Task: estimate the r2SCAN result for trisilicon tetranitride (Si3N4) (No. 176) (beta-Si3N4 structure type, [0001] compression test, cell otherwise relaxed) (remark: past the first instability in r2SCAN).
Answer: compressive Cauchy stress at a compressive strain of 12% 87.9 GPa, compressive Cauchy stress at a compressive strain of 14% 108.6 GPa, compressive Cauchy stress at a compressive strain of 16% 132.1 GPa, compressive Cauchy stress at a compressive strain of 18% 157.8 GPa, compressive Cauchy stress at a compressive strain of 20% 189.3 GPa and compressive Cauchy stress at a compressive strain of 22% 221.4 GPa

Task: estimate the PBEsol result for nickel monoaluminide (NiAl) (No. 221) (compression ∥ [110], all other σ_ij = 0).
Answer: compressive Cauchy stress at a compressive strain of 12% 16.3 GPa, compressive Cauchy stress at a compressive strain of 12.8% 16.4 GPa, compressive Cauchy stress at a compressive strain of 14% 16.2 GPa and compressive Cauchy stress at a compressive strain of 16% 14.7 GPa

Task: estimate the RPBE result for nickel monosilicide (NiSi) (No. 62) (MnP-type, b < a < c, uniaxial compression along [010], all other stress components relaxed) (remark: not well converged with the k-mesh, so an early peak may not be real).
Answer: compressive Cauchy stress at a compressive strain of 10% 3.16 GPa, compressive Cauchy stress at a compressive strain of 11% 3.34 GPa, compressive Cauchy stress at a compressive strain of 11.5% 3.45 GPa, compressive Cauchy stress at a compressive strain of 12% 3.54 GPa, compressive Cauchy stress at a compressive strain of 14% 4.82 GPa and compressive Cauchy stress at a compressive strain of 16% 6.80 GPa

Q: What does PBEsol give for WSi2 (I4/mmm) (C11b structure, in compression along [001], other stresses relaxed) (remark: past the first instability in r2SCAN)?
A: The compressive Cauchy stress at a compressive strain of 30% is 464.4 GPa.

Task: estimate the PBEsol result for indium(III) phosphide (InP) (No. 216) (compression ∥ [110], all other σ_ij = 0).
Answer: compressive Cauchy stress at a compressive strain of 0.8% 0.70 GPa, compressive Cauchy stress at a compressive strain of 2% 1.79 GPa, compressive Cauchy stress at a compressive strain of 4% 3.75 GPa, compressive Cauchy stress at a compressive strain of 6% 5.84 GPa, compressive Cauchy stress at a compressive strain of 8% 8.00 GPa and compressive Cauchy stress at a compressive strain of 10% 10.4 GPa

Task: estimate the PBEsol result for GaN (P63mc) (wurtzite structure, in compression along [0001], other stresses relaxed).
Answer: compressive Cauchy stress at a compressive strain of 0.8% 2.78 GPa, compressive Cauchy stress at a compressive strain of 2% 6.90 GPa, compressive Cauchy stress at a compressive strain of 4% 13.6 GPa, compressive Cauchy stress at a compressive strain of 6% 19.6 GPa, compressive Cauchy stress at a compressive strain of 8% 25.0 GPa and compressive Cauchy stress at a compressive strain of 10% 29.1 GPa

Q: What does r2SCAN give for copper (Cu) (No. 225) (compression ∥ [100], all other σ_ij = 0)?
A: The compressive Cauchy stress at a compressive strain of 0.8% is 0.63 GPa, the compressive Cauchy stress at a compressive strain of 2% is 1.48 GPa, the compressive Cauchy stress at a compressive strain of 4% is 2.59 GPa, the compressive Cauchy stress at a compressive strain of 6% is 3.33 GPa, the compressive Cauchy stress at a compressive strain of 7% is 3.58 GPa and the compressive Cauchy stress at a compressive strain of 7.5% is 3.63 GPa.

Q: What does PBEsol give for carbon (C) (No. 227) (compression ∥ [111], all other σ_ij = 0)?
A: The compressive Cauchy stress at a compressive strain of 29% is 487.9 GPa and the compressive Cauchy stress at a compressive strain of 30% is 419.8 GPa.